| Formula | Case | Theory | Remark | out-of-plane polar off-centering of cations relative to anions in cation plane 8 [angstrom] |
|---|---|---|---|---|
| a shorted capacitor of polar (Pca21) Hf0.5Zr0.5O2 (001) between Ti-ended TiN(111) electrodes | 8 cation planes thick, ordered alloy, rock-salt TiN strained to fit the film, abrupt single-domain model, polarization counted from cubic fluorite, with Nb in place of all the outermost cations and 1/2 O added for each outermost cation at its top interface, polarized toward the top interface, planes counted from the interface that the polarization points away from | r2SCAN+rVV10 | not checked against measurements | 0.18 |